First-principles data

Al3Ir (space group No. 194) by DFT-PBE → calculated electronic band gap 0.0 eV
Rb2AuSn (space group Cmcm) by DFT (r2SCAN) → calculated electronic band gap 0.0 eV
Ti3CrN4 (space group No. 221) by DFT-PBE → calculated electronic band gap 0.0 eV
TlAuI2 (space group I4/mcm) by hybrid DFT (HSE06) → calculated electronic band gap 1.9 eV